Simulation summary

According to PBEsol, a Cd substitutional on Mg (Cd_{Mg}) in MgLaSn₂ in I-42m, no. 121 (1 in 8) has a ΔE_sub of 0.28 eV. According to HSE06, a neutral Cl-on-Au antisite in AuOCl in R-3 (36-atom cell) has an average outward movement of the atoms coordinating the defect site of -0.034 angstrom and a maximum host-atom displacement Δr_max of 0.174 angstrom. According to HSE12, monoclinic zirconium(IV) molybdate in C2/c, no. 15 has a calculated largest energy gap near the Fermi level of 4.814 eV and a calculated energy of the lowest unoccupied state relative to the highest occupied state of 4.814 eV. At the mBEEF level, the (100) surface of ZrMnPt2 in I4/mmm (8.0 Å film) shows a magnetization M of 1.07 Bohr magnetons per atom. At the PET-MAD-S 1.6 (machine-learned potential) level, a Pt substitutional on Nb (Pt_{Nb}) in WC-type niobium mononitride (1 in 18) shows a ΔE_sub of 5.24 eV. At the HSE06 level, alpha-polonium (111) (11.4 Å film) (remark: doubtful) shows a work function Φ of 5.34 eV. At the LDA level, Ag₅InF₈ in I-4, no. 82 shows a calculated energy of the lowest unoccupied state relative to the highest occupied state of 0.000 eV. At the MS1 level, a neutral native Mo interstitial (Moᵢ) in Mo₂VReTe₈ in Imm2, no. 44 (24-atom cell, from the pure elements) (remark: doubtful: it includes the strain energy of another functional's geometry) shows a formation enthalpy of 1.47 eV. According to vdW-DF-cx, Ta₂Re₃W₂ in Cm, no. 8 (remark: doubtful: it includes the strain energy of another functional's geometry) has an E_f of -0.12 eV/atom. According to r2SCAN, PdAu (100) in Pmma, no. 51 (11.7 Å film) has a work function Φ of 5.29 eV. At the LDA level, a neutral Sb vacancy (V_{Sb}) (site 2 of 2) in Ga₆P₃AsSb₂ in P3m1, no. 156 (36-atom cell, from the pure elements) (remark: doubtful: it includes the strain energy of another functional's geometry) shows a formation enthalpy of 2.27 eV. At the HSE06 level, YAlSi in P-62m shows an electronic DOS in a window of about ±0.2 eV centered on the Fermi energy of 0.248 states/eV per atom.